With r²SCAN+rVV10 shifted to the HSE06 gap, we obtain for C<sub>7</sub>H<sub>5</sub>Br<sub>2</sub>NO<sub>2</sub> [P-1, no. 2] a refractive index at long wavelengths of 1.90, an electronic permittivity of 3.62, a refractive index at 589 nm of 1.98, a birefringence at long wavelengths of 0.574, a birefringence at 589 nm of 0.675 and a Abbe number of 15.
With r2SCAN meta-GGA, we obtain for Zn<sub>2</sub>InTaN<sub>4</sub> [Pmn2<sub>1</sub>, no. 31] a mean Bader basin volume (Zn) of 10.9 Å³, a mean Bader basin volume (In) of 14.6 Å³, a mean Bader basin volume (Ta) of 11.8 Å³ and a mean Bader basin volume (N) of 14.4 Å³.
With r²SCAN+rVV10, we obtain for Hg2TeS [R3m] a colour CIELAB (L*) of 66, a colour CIELAB (a*) of -1, a colour CIELAB (b*) of 6 and a colour CIELAB (C*) of 7.
With r²SCAN+rVV10 shifted to the HSE06 gap, we obtain for MgAs2Se4 [R-3m] a refractive index at 589 nm (across c) of 5.77 and a refractive index at 589 nm (along c) of 4.48.
With r2SCAN meta-GGA, we obtain for Na2AlSi3O8(OH) [P-1] a mean Bader charge (Na) of 0.90 e, a mean Bader charge (Al) of 2.59 e, a mean Bader charge (H) of 0.66 e, a mean Bader charge (Si) of 3.34 e and a mean Bader charge (O) of -1.67 e.
Calculations on CaPt<sub>6</sub>Ga<sub>4</sub> [P-6m2, no. 187] with r2SCAN meta-GGA yield a reflectance (450 nm) of 54 %, a reflectance (550 nm) of 53 %, a reflectance (633 nm) of 56 % and a reflectance (650 nm) of 57 %.
With r²SCAN shifted to the HSE06 gap, we obtain for SrGeP2 [C2/c] a refractive index at 589 nm (nearly perpendicular to the ab plane) of 3.32, a refractive index at 589 nm (along b) of 3.51 and a refractive index at 589 nm (at 5° from a) of 3.52.
With r2SCAN meta-GGA, we obtain for ScCu<sub>6</sub>Ga<sub>4</sub> [P-6m2, no. 187] a nearest neighbours (Cu–Ga) of 2.36 Å and a nearest neighbours (Sc–Ga) of 2.97 Å.